DFT results

compound & functional & result \\
\hline
Pnma CaZrO3(100) on Fd-3m La2Zr2O7(110) & r²SCAN+rVV10 & work of separation 1.06 J/m²; shortest distance across 2.15 Å; interface dipole 0.31 eV \\
orthorhombic tantalum(V) nitride (110)/α-B6O(01-12) & r²SCAN+rVV10 with HSE06 band edges & valence offset (film less substrate) -0.43 eV; conduction offset (film less substrate) -1.00 eV \\
Imma Zn2SnO4(001) [spinel (100)] on I-4 ZnGa2Te4(100) & r²SCAN+rVV10 & work of separation 0.32 J/m²; shortest distance across 2.70 Å; interface dipole 0.39 eV \\
junction between MgTe0.4375Se0.5625 and Cd0.5625Hg0.4375Se, pseudomorphic on Zn0.625Mg0.375Te(001) & HSE06+SOC & electron barrier from the first layer into the second -1.932 eV; hole barrier from the first layer into the second -0.365 eV; calculated first layer's gap 2.855 eV; calculated second layer's gap 0.558 eV \\